NH<sub>2</sub>/NH-terminated β-Si<sub>3</sub>N<sub>4</sub>(0001) with 6.0 NH<sub>2</sub> nm⁻² and 6.0 NH nm⁻², surface N atom (bonded to 2 H, and to N of the adsorbate; accepting an H bond from N; 0.7 Å above the adsorbate-free surface's top heavy atom) beside reacted NH (turned into H3N2 (with NH2 from the slab, on Si)), coverage 0.67 per nm²
functional: r²SCAN on r²SCAN+rVV10 geometries
remark: other products may be lower
ground-state Bader charge of N: -0.82 e
net Bader charge of the core-ionized nitrogen atom, core-hole charge included: -0.94 e

Si<sub>2</sub>N<sub>2</sub>O (disilicon dinitride oxide) [Cmc2<sub>1</sub>], P–F defect pair (P<sub>Si</sub>–F<sub>O</sub>), charge 0
functional: r2SCAN meta-GGA
Q_N (Bader, single atom at r = 1.7 Å from the defect centre): -2.21 e
average partial charge from Bader analysis of 2 nitrogen atoms 1.8 Å away from the defect center: -2.21 e
Q_Si (Bader, single atom at r = 2.8 Å from the defect centre): 3.13 e
Q_Si (Bader, single atom at r = 2.9 Å from the defect centre): 3.13 e
Q_Si (Bader, single atom at r = 3.0 Å from the defect centre): 3.12 e
average partial charge from Bader analysis of 2 silicon atoms 3.1 Å away from the defect center: 3.12 e